First-principles data

Compound & Space group & Case & Functional & Remark & Substitutional energy [eV] \\
\hline
Ga4As3P & P-43m & Si substituting for Ga, 1 in 16 & PBE & doubtful & 1.4 \\
WMoS2Se2 & P3m1 & Re_Mo, site fraction 1/4 & MACE-MPA-0+D3(BJ) (machine-learned potential) & - & 1.4 \\
Pb4SnSe5 & C2/m & In substituting for Pb (site 1 of 2), 1 in 12 & RPBE & doubtful: it includes the strain energy of another functional's geometry & 0.6 \\
SnGe4SeTe4 & Cm & I_Te (site 4 of 4), site fraction 1/12 & BLYP & doubtful: it includes the strain energy of another functional's geometry & 0.8 \\
ordered ZnSe0.5Te0.5 & P2 & I_Te (site 1 of 2), site fraction 1/6 & PBEsol & - & 0.4 \\
In2YAlN4 & Pm & Pb_Y, site fraction 1/4 & PBEsol & - & 4.9 \\
NbW2S4Se2 & Cm & I_S (site 3 of 4), site fraction 1/12 & PET-MAD-S 1.6 (machine-learned potential) & doubtful: it includes the strain energy of another functional's geometry & 1.4 \\
Pt3Ni5Si8 & Pm & Au_Ni (site 5 of 5), site fraction 1/10 & PBE & - & 1.6 \\
Ti3CrN4 & P4/mmm & B_N (next to 6 Ti), site fraction 1/16 & PET-OMat-S (machine-learned potential) & - & 2.6 \\
aurostibite (gold diantimonide) & - & Pb_Sb, site fraction 1/16 & PBE & - & 0.1 \\
alpha-silicon nitride & - & Ge_Si (site 2 of 2), site fraction 1/12 & PBEsol & doubtful: it includes the strain energy of another functional's geometry & 2.5 \\
S-phase MgCuAl2 & - & Au_Cu, site fraction 1/8 & PBEsol & - & -0.8 \\
SrAl2Si2 & P-3m1 & Sn substituting for Al, 1 in 12 & LAK & doubtful: it includes the strain energy of another functional's geometry & 1.2 \\
ordered MgTe0.25Se0.75 & P-43m & Cl_Se, site fraction 1/12 & LDA & - & 0.5 \\
La2Si2O7 & P21/m & N substituting for O (site 4 of 5), 1 in 28 & optB88-vdW & doubtful: it includes the strain energy of another functional's geometry & 5.2 \\
Mo3ReS8 & Pmm2 & Bi_Mo (site 1 of 3), site fraction 1/6 & PBE+D3(BJ) & - & 5.8 \\
NaLiAg2Cl4 & Pmm2 & Pb_Li, site fraction 1/4 & PBEsol & - & 3.0 \\
hexagonal Li3Sb & P63/mmc & Cd substituting for Li (9-fold site), 1 in 18 & WC & - & 1.2 \\
Zr3Si5C8 & P-4 & Sb_Si (site 4 of 4), site fraction 1/10 & PBE & doubtful: it includes the strain energy of another functional's geometry & 2.8 \\
ordered PtGe0.5Si0.5 & Pmc2_1 & Sb_Ge, site fraction 1/8 & PET-OMat-S (machine-learned potential) & - & 0.8 \\
SnGe2SeTe2 & Cm & P_Te (site 1 of 2), site fraction 1/8 & TPSS & doubtful: it includes the strain energy of another functional's geometry & 0.7 \\
Ga6PAs5 & P3m1 & Zn substituting for Ga (site 1 of 6), 1 in 18 & r2SCAN & - & 0.8 \\
MgInAlO4 & R3m & Ge_Al, site fraction 1/4 & PBE+D3(BJ) & doubtful: it includes the strain energy of another functional's geometry & 5.0 \\
HfReS2Se2 & P-6m2 & Br_S, site fraction 1/8 & PET-MAD-S 1.6 (machine-learned potential) & doubtful: it includes the strain energy of another functional's geometry & 1.2 \\